Simulation summary

[hybrid DFT (HSE06)] orthorhombic Ba4Ag4Si2Te9 (space group Pbam, #55): theoretical energy band gap = 1.0 eV
[hybrid DFT (HSE06)] rhombohedral Na3EuBr6 (space group R3, #146): theoretical energy band gap = 1.5 eV
[DFT (r2SCAN)] Mg4PdPt2 (space group R-3m): theoretical energy band gap = 0.0 eV
[DFT (r2SCAN)] orthorhombic TaCuGaAl (space group Pmmm, #47): theoretical energy band gap = 0.0 eV